Calculated properties

1. a-In-Zn-O (cation ratio In:Zn = 1:3), O atom (bonded to 1 In and 3 Zn; 3.90 Å from the defect) at interstitial H (charge -1; as H on metal; nearest metals Zn at 1.7 Å, In at 1.9 Å, Zn at 2.6 Å, Zn at 2.8 Å and Zn at 3.2 Å): r2SCAN (remark: not checked against measurements; a learned potential made the glass; usually not the lowest form at this charge; without the cell's charged background, about 0.2 eV higher per unit of positive charge; with the core hole its sign may differ) initial-state O 1s core-level binding energy shift relative to the O average in the defect-free film 0.26 eV, initial-state O 1s core-level binding energy shift relative to the same atom in the defect-free structure 0.05 eV
2. a free-standing (112) film of 3 cation layers cut from tetragonal (P42/nmc) ZrO2, indexed on a 3.6 × 3.6 × 5.2 Å cell, bare, held to its symmetry: r2SCAN+rVV10 (remark: not checked against measurements; keeps its phase only while its symmetry is held) mean d(M–O_2c) at the surface 2.02 angstrom, mean QTAIM charge of surface O with 2 nearest-neighbour cations -1.28 e
3. Mo((CH3)3CN)2(N(CH3)2)2 adsorbed on Si-terminated tetragonal MoSi2(112) precovered with 15.7 Si per nm², in-plane cell area 1.65 nm²: optB88-vdW//rev-vdW-DF2 (remark: the same calculation in rev-vdW-DF2 missed its lab check on clean surfaces; the surface itself rearranges; the layer rearranges into a lower form than its reference; the search may have missed a lower arrangement of the layer; the layer is metastable) E_ad (negative = bound) -3.38 eV
4. the reaction Ti(NH2)CpCl* → TiCp(NH)Cl* + H* on N/Ti-terminated TiN(100): RPBE//rev-vdW-DF2 (remark: this method puts whole depositions too far uphill) reaction energy with each species adsorbed separately 0.42 eV